Simulation summary

When Kr (space group P63/mmc, hexagonal) (at 1 GPa) is calculated with DFT (LDA) (remark: without LO-TO splitting), the highest phonon wavenumber at q = 0 (without LO–TO splitting) is 87 1/cm.
When TiMoS4 (space group R3m, rhombohedral) (-2.4% uniaxial strain along [1-100], other dimensions held) is calculated with r2SCAN+D3(BJ) (remark: without LO-TO splitting), the highest phonon wavenumber at q = 0 (without LO–TO splitting) is 463 1/cm.